Sn3Ge3Si2 (Pm) / DFT (PBEsol) / density of states within about 0.4 eV of the Fermi level 0.082 states/eV per atom
monoclinic Mg6FePd5In2 (C2/m), far configuration / SOGGA (remark: doubtful: it includes the strain energy of another functional's geometry) / interaction energy of the pair (negative for attraction) 0.066 eV
Pd5AuCu2 (I4/mmm), neutral Au vacancy, 32-atom cell / vdW-DF2 / density of states within about 0.4 eV of the Fermi level 0.875 states/eV per atom
zero-dimensional perovskite Cs4PbBr6, Ga_Pb center, 1 out of 4 / PET-OMat-S+D3(BJ) (machine-learned potential) / substitution energy 1.31 eV